[r²SCAN] silica [P6322, no. 182], -1.6% uniaxial strain along [0001]: mean electron mass = 0.58 electron masses [lab value: SiO2 (amorphous): electron mass = 0.5 m_e (film, tunnelling effective mass, thermally grown thin oxide, Fowler-Nordheim tunnelling)]
[PET-OMAD-S+D3(BJ) (machine-learned potential)] Nb3TeI7 [P3m1], -1.6% uniaxial strain along [11-20]: energy relative to the unstrained cell = 2.104 meV/atom, uniaxial stress, positive in tension = -1.428 GPa
[r²SCAN] RuN4 [P-1, no. 2] (remark: doubtful): energy of formation = 0.6 eV per atom
[LDA] SnPbCd2Br4I4 [P-1, no. 2], +1.5% biaxial strain in the (100) plane: mean electron mass = 0.33 electron masses
[GGA-PBEsol] Sc2O2Se [P-3m1, no. 164]: mean electron mass = 0.74 electron masses
[r²SCAN] TaWS5 [C2/c, no. 15]: density of states within about 0.4 eV of the Fermi level = 0.494 states/eV per atom
[SevenNet-l3i5 (machine-learned potential)] TiInF6 [R-3, no. 148] (remark: doubtful: it relaxed to a cell whose proportions differ from the given one's by over 8%): volume = 19 Å³ per atom
[PET-OMat-S (machine-learned potential)] BeCd4S5 [R3m, no. 160]: shear modulus (Hill average) = 14.06 GPa, Young's modulus (Hill average) = 38.97 GPa, elastic constant C11 = 69.09 GPa, elastic constant C12 = 51.51 GPa, elastic constant C13 = 41.37 GPa, elastic constant C33 = 112.8 GPa
[revTPSS] MgPt4Zn3 [I4/mmm, no. 139] (remark: doubtful: it includes the strain energy of another functional's geometry): energy of formation = -0.6 eV per atom
[vdW-DF-C09] WMo5N3 [P3m1, no. 156], +3% biaxial strain in the (0001) plane, other dimensions held: density of states within about 0.2 eV of the Fermi level = 0.620 states/eV per atom
[r²SCAN+D3(BJ)] In2Ga4SeS5 [Cm], +5.4% shear strain between [010] and [100]: mean electron mass = 0.20 electron masses
[GGA-PBEsol] AuPbBi [P3m1, no. 156]: density of states within about 0.2 eV of the Fermi level = 0.462 states/eV per atom, mean Fermi velocity = 9.486 10⁵ m/s
[EAM (force field)] CoNi3Ag4 [R3m, no. 160]: volume = 14 Å³ per atom
[DD-RSH-CAM] paratellurite (tellurium dioxide), +1% biaxial strain in the (001) plane: onset of strong absorption (10 per μm) = 5.064 eV, reflectance at 589 nm = 13.59 %, refractive index at 589 nm = 2.168, extinction coefficient at 589 nm = 0.000, refractive index at 193 nm = 2.661, extinction coefficient at 193 nm = 1.279 [lab value: unstrained TeO2 (P41212): refractive index = 2.35]
[r²SCAN] CsHgScF6 [P312, no. 149]: mean electron mass = 0.95 electron masses
[LDA] Al3In2N5 [Immm, no. 71], on the lattice of Sc3In2N5: computed smallest direct gap = 0.970 eV